Simulation summary

intermetallic Cs5PtAu2 [No. 55] | r2SCAN | nearest neighbours (Cs–Pt) 3.31 Å | nearest neighbours (Cs–Au) 3.69 Å
intermetallic AgSn5 [No. 65] | r2SCAN | nearest neighbours (Ag–Sn) 3.12 Å | nearest neighbours (Sn–Sn) 3.15 Å
K3Ce2YO6 (potassium cerium yttrium oxide) [No. 12] | r2SCAN+U | nearest neighbours (Y–O) 2.32 Å | nearest neighbours (Ce–O) 2.42 Å | nearest neighbours (K–O) 2.79 Å
CoRuTe4 (cobalt ruthenium telluride) [No. 14] | r2SCAN | nearest neighbours (Co–Te) 2.64 Å | nearest neighbours (Ru–Te) 2.66 Å
Ca2CuAu [P21/m] | r2SCAN | nearest neighbours (Cu–Au) 2.62 Å | nearest neighbours (Ca–Cu) 3.06 Å
intermetallic AuSn3 [No. 121] | r2SCAN | nearest neighbours (Au–Sn) 2.82 Å
RbTi2Cl7 (rubidium titanium chloride) [No. 11] | r2SCAN+U+rVV10 | nearest neighbours (Ti–Cl) 2.27 Å | nearest neighbours (Rb–Cl) 3.47 Å
intermetallic Y2Pd2Sn [No. 71] | r2SCAN | nearest neighbours (Pd–Pd) 2.65 Å | nearest neighbours (Pd–Sn) 2.79 Å | nearest neighbours (Y–Pd) 2.92 Å